Computed values

Li4Sn (I-42d, tetragonal) by DFT-r2SCAN => net spin moment 0.00 μB per atom
KCN (C2/m) by DFT-r2SCAN => net spin moment 0.00 μB per atom
Ba2Sb (I4/mmm) by DFT-r2SCAN => net spin moment 0.07 μB per atom
cesium lead trichloride (P2_13, cubic) by DFT-HSE06 => calculated Eg 4.09 eV
RbEuNb2O6 (Fm-3m, cubic) by DFT-r2SCAN => net spin moment 0.67 μB per atom
Ag2MgO2 (P4_12_12, tetragonal) by DFT-HSE06 => calculated direct band gap 1.79 eV
LiMnN (P4/nmm) by DFT-r2SCAN => maximum magnetic moment on an individual atom 3.37 Bohr magnetons, magnetisation μ0M 0.00 T, FM stabilisation energy against the most favourable competing order -733 meV per magnetic atom
Ni3SnSbS2 (R-3m) by DFT-r2SCAN => E_f -0.33 eV per atom
LaZn13 (Fm-3c, cubic) by r²SCAN+rVV10 => net spin moment 0.00 μB per atom
sodium tetrahydroxocuprate(II) (P2_1/c, monoclinic) by DFT-r2SCAN => net spin moment 0.00 μB per atom
Zr3Ni4Sb4 (P-43m, cubic) by DFT-r2SCAN => E_f -0.71 eV per atom
Cs2TiSe3 (Cmcm, orthorhombic) by HSEsol => net spin moment 0.00 μB per atom
TiCuAl2 (P4/mmm, tetragonal) by DFT-r2SCAN => ρ_calc 4.75 g/cm3, signed distance to the hull of all other phases (positive above) -8 meV per atom, cohesive energy 4.35 eV per atom, N(EF) 0.43 per eV per atom
Na3Mn2S4 (C2/c) by DFT-r2SCAN => volume per atom 21.1 Å³/atom
Ba3CrS5 (P6_3/mcm, hexagonal) by DFT-PBE => net spin moment 0.00 μB per atom
kagome-staircase nickel orthovanadate by r²SCAN+rVV10 => net spin moment 0.00 μB per atom
H4POCl (Cm, monoclinic) by r²SCAN+D4 => volume per atom 13.2 Å³/atom
GdPdAuIn (F-43m, cubic) by DFT-r2SCAN => volume per atom 20.5 Å³/atom
Cu3Mn2O3F3 (P1) by DFT-r2SCAN => volume per atom 12.0 Å³/atom
La3O4 (P-3m1, trigonal) by PET-MAD, harmonic (on a structure that the potential relaxed and DFT didn't) => minimum optical mode frequency at Γ from a machine-learning force field (MLFF, imaginary modes negative) 36 cm^-1, highest zone-centre mode wavenumber from an ML force field neglecting LO/TO splitting 485 cm^-1, lowest vibrational wavenumber among modes that double the unit cell (machine-learned force field, negative when imaginary) 19 cm^-1, most negative phonon frequency (MLIP, 0 if no imaginary modes) 0 cm^-1, upper limit of the phonon spectrum predicted by an ML potential 496 cm^-1, MLIP-predicted mean phonon wavenumber 240 cm^-1
beryllium carbonate (Pma2, orthorhombic) by DFT-r2SCAN => E_f -2.05 eV per atom; vs experiment: BeCO3 (phase not stated): formation enthalpy -245 kcal/mol, or -2.12 eV/atom (298.15 K)
CoPa2O6 (I4_1/acd, tetragonal) by r²SCAN+U => calculated direct band gap 2.40 eV
lithium orthothiophosphate (Pmc2_1, orthorhombic) by DFT-r2SCAN => ρ_calc 1.91 g/cm3, signed distance to the hull of all other phases (positive above) 6 meV per atom, cohesive energy 3.57 eV per atom
Tm3Pd4Zn4 (Immm) by DFT-PBE => volume per atom 18.8 Å³/atom